Simulation summary

r2SCAN+rVV10 gives Pb3SSe2 (010) (#15) (19.2 Å film) a conduction band minimum below the vacuum level of 4.10 eV.

SOGGA11 predicts that As substituting for S (site 1 of 2) in Pb5S2SeTe2 (C2) (1 in 6) (remark: doubtful: it includes the strain energy of another functional's geometry) has a substitution energy E_sub of 1.02 eV.

r²SCAN gives V(C)^0 (site 2 of 4) in SnSi6C4Ge3 (#8) (42-atom cell) a mean outward displacement of first-shell atoms from the defect site of -0.164 Å and a maximum atomic displacement in the host lattice of 0.944 Å.

PET-OMat-S (machine-learned potential) predicts that the (11-20) surface of Ni3C (P6322) (4.5 Å film) has a specific surface energy of 2.21 J/m^2.

r2SCAN+D3(BJ) predicts that Ta2Ge (101) (#140) (8.0 Å film) has a calculated energy gap of 0.00 eV. In experiments on bulk Ta2Ge (phase not stated), the band gap is 0 eV (a metal, no gap).

GGA-PBEsol predicts that Ag2GeS3 (#9) has a θ_D from the mean sound velocity of 221.4 K.

HSE gives Ni(Pd) in MnP-type palladium monosilicide (#62) (1 in 16) (remark: doubtful: it includes the strain energy of another functional's geometry) a substitution energy E_sub of 0.45 eV.

PBEsol+D3(BJ) gives a (110)-oriented film of K2NaZnF6 (about 9 Å thick) a WF of 7.51 eV.